hydroxylated monoclinic ZrO2(-111) with 4.5 bridging OH nm⁻², MoO2Cl2 adsorbed on a full inhibitor layer of butanethiol (bound by BuSH + OH* → C4H9S* + H2O; 3.0 per nm²), less one molecule per cell,, 1.33 nm² periodic slab model by HSE06-D3(BJ)//r2SCAN+rVV10 (remark: not checked against measurements) -> molecular adsorption energy (negative if bound) -2.61 eV
α-quartz silicon(IV) oxide (P3221), As–O defect pair (As_Si–O_i), net charge +1 e by DFT (r2SCAN) -> Bader charge of Si (one atom 3.2 Å from the defect's centre) 3.22 e, Bader charge of O (mean over 2 atoms 3.3 Å from the defect's centre) -1.61 e, Bader charge of Si (one atom 3.3 Å from the defect's centre) 3.23 e, Bader charge of Si (one atom 3.5 Å from the defect's centre) 3.23 e, Bader charge of O (mean over 2 atoms 3.6 Å from the defect's centre) -1.62 e, Bader charge of O (one atom 3.8 Å from the defect's centre) -1.61 e
MoH2Cp adsorbed on Mo(321) by RPBE//rev-vdW-DF2 (remark: the same calculation in rev-vdW-DF2 missed its lab check) -> formation energy (against Mo(s), CH4(g) and H2(g)) 4.76 eV
Cu(110) surface carrying 1.4 adsorbed fluorine atoms per nm², with no termination before adsorption, reaction HF(g) → F(surface) + 1/2 H2(g), in-plane supercell area: 0.72 nm2 by r2SCAN+rVV10 (remark: this method missed its lab check) -> mean reaction energy (from zero up to this coverage) -0.66 eV
O_i defect in amorphous In-Ga-Zn oxide, cation ratio In:Ga:Zn = 10:1:1, at a site where it rests at charge 0 as a peroxide ion, with O bonded to In at 2.28 Å, In at 2.28 Å, and O bonded to Ga at 1.92 Å, In at 2.23 Å, In at 2.60 Å, Fermi level at the conduction band minimum, against ½O2 by HISS (remark: a learned potential made the glass; not checked against measurements, and a related check on crystals missed; a single hole may be bound too weakly; one site in one model; includes a lasting rearrangement of the glass) -> formation energy (charge -1) 0.07 eV
CH3C(C)CHC(C)CH2 + O → CH3C(C)CHC(C)CH + OH reaction with all species adsorbed on Ru(0001) by RPBE//rev-vdW-DF2 -> activation barrier from the separately adsorbed reactants 1.85 eV
a 6-atom Au cluster on bare ZrN(100), unreacted with the surface by r2SCAN+rVV10 (remark: this method missed its lab check; a larger cell may hold a lower, longer shape; the program warned about an electronic state) -> energy of the heaped or upright form less the flat-lying form 0.79 eV
pristine CoSi2(111) terminated by a complete Si–Co–Si triple layer, reacted InCl3 (split into Cl2In (on Co and Si) and Cl (on Co and Si)), surface coverage 0.91 nm⁻² by r2SCAN on r2SCAN+rVV10 geometries (remark: other products may be lower) -> work function with the adsorbate 5.44 eV
bare Pt(111), MoCl5 adsorbed on a full inhibitor layer of bis(dimethylamino)dimethylsilane (bound by SiMe2(NMe2)2 → SiC6H17N2* + ½ H2; 1.2 per nm²), 1.67 nm² cell, gas at 10 Pa by transition-state theory on optB88-vdW//r2SCAN+rVV10 (remark: not checked against measurements; its electronic state is in doubt; with estimated vibrations) -> log10 of the equilibrium fractional coverage by the intact molecule, ignoring reactions (400 °C) 0.0
amorphous HfO2 with 6.7×10¹⁴ OH/cm², reaction O-H* + Hf(MeCp)2Me(OMe) → O-Hf(MeCp)2Me* + MeOH (Hf(MeCp)2Me(OMe) = methoxo(methyl)bis(methylcyclopentadienyl)hafnium) at a full inhibitor layer of aniline (bound by aniline + OH* → C6H6N* + H2O; 4.2 per nm²), less one molecule per cell,, surface cell area 1.19 nm², p = 10 Pa by transition-state theory on HSE06-D3(BJ)//r2SCAN+rVV10 (remark: not checked against measurements; a surface atom is drawn up, over an unknown barrier; one patch of a glass that a learned potential made; with estimated vibrations) -> Arrhenius activation energy of desorption of the gaseous product (250 °C) 0.30 eV, log10 of the rate constant of desorption of the gaseous product in s⁻¹ (250 °C) 12.8
rutile titanium(IV) oxide (P42/mnm), Al at an interstitial site by hybrid DFT (HSE06) (remark: a lower state may be missing; the host's gap is unsure; this method missed its lab check) -> transition level above valence band (+3/+2) 3.13 eV, transition level below conduction band (+3/+2) 0.27 eV
scandium trialuminide, B-steps, running along a close-packed direction with triangular microfacets, on the (111) surface, L12 structure, unreconstructed, one layer high, from the vicinal (221) surface with terraces 8.3 Å wide, second lowest-energy edge termination in PBEsol at midway chemical potentials, whose least coordinated atom is Al with 7 neighbours, with 0.33 fewer Sc atoms per period than the crystal and its terraces would have by RPBE on rescaled PBEsol geometries (remark: the same calculation in r2SCAN+rVV10 missed its lab check) -> step formation energy per period (chemical potentials midway between the pure elements' limits) 588 meV, step formation energy per length (chemical potentials midway between the pure elements' limits) 100.6 meV/Å, step formation energy per period (Al-rich, at pure Al's chemical potential) 299 meV, step formation energy per period (Sc-rich, at pure Sc's chemical potential) 878 meV
LiAg2Ge (Fm-3m), relaxed using the r2SCAN functional by PBEsol + Boltzmann transport with a constant mean free path (remark: not checked against measurements) -> transverse orbital magnetoresistance Δρ/ρ (averaged over three axes, with field times mean free path at 100 T nm) 0.40 %, transverse orbital magnetoresistance Δρ/ρ (averaged over three axes, with field times mean free path at 1000 T nm) 20 %, longitudinal orbital magnetoresistance Δρ/ρ (averaged over three axes, with field times mean free path at 100 T nm) 0.37 %, longitudinal orbital magnetoresistance Δρ/ρ (averaged over three axes, with field times mean free path at 1000 T nm) 16 %
hydrolytic silicon–silicon bond rupture facilitated by ethane-1,2-diamine in a Si(SiH3)(OH)2-SiH3 cluster representing silicon in aqueous medium, explicit solvation by 3 further H2O, 1 mol dm⁻³ etchant, by an associative mechanism by ωB97M-V/SMD//B3LYP-D4 (remark: this method missed its lab check) -> Gibbs energy of the reactant complex relative to the separated reactants (25 °C) 1.5 kJ/mol, Gibbs energy of the first transition state relative to the separated reactants (Si-O forms and 2 H transfers, 25 °C) 52.5 kJ/mol, Gibbs energy of the first intermediate relative to the separated reactants (adduct, 25 °C) 28.5 kJ/mol, Gibbs energy of the second transition state relative to the separated reactants (Si-Si breaks, 25 °C) 31.7 kJ/mol, Gibbs energy of the second intermediate relative to the separated reactants (with the bond broken and a new group on the center, 25 °C) -0.1 kJ/mol, Gibbs energy of the third transition state relative to the separated reactants (H transfer, 25 °C) 1.7 kJ/mol
amorphous In2O3, metal with a share of the trapped electrons at interstitial H (charge -1; with two electrons trapped on metals) by LAK on r2SCAN geometries (remark: such values missed their lab check, which had only other elements; a learned potential made the glass; most sites may ionize in a larger cell; some sites aren't minima in HSE06; most sites include a lasting rearrangement of the glass; most sites are probably less stable than at charge +1) -> size of the quadrupole coupling C_Q of ¹¹⁵In (mean over 29 sites where that is In) 228 MHz, size of the quadrupole coupling C_Q of ¹¹⁵In (lowest of 29 sites where that is In) 59 MHz, size of the quadrupole coupling C_Q of ¹¹⁵In (highest of 29 sites where that is In) 364 MHz, scatter (1σ) of the size of the quadrupole coupling C_Q of ¹¹⁵In (over 29 sites where that is In) 78 MHz, size of the quadrupole coupling C_Q of ¹¹⁵In (mean over the 4 sites where it's bonded to 3 O) 250 MHz, size of the quadrupole coupling C_Q of ¹¹⁵In (mean over the 20 sites where it's bonded to 4 O) 238 MHz
adsorbed-state conversion of Ti(NH)Br2 into Ti(HBr)NBr on (100)-oriented TiN with nitrogen/titanium surface termination by harmonic transition-state theory on optB88-vdW//rev-vdW-DF2 (remark: the same calculation in rev-vdW-DF2 missed its lab check on barriers) -> log10 of the forward rate constant in s⁻¹ (200 °C) -17.0, log10 of the forward rate constant in s⁻¹ (300 °C) -11.7, log10 of the forward rate constant in s⁻¹ (400 °C) -7.9, log10 of the backward rate constant in s⁻¹ (300 °C) 11.6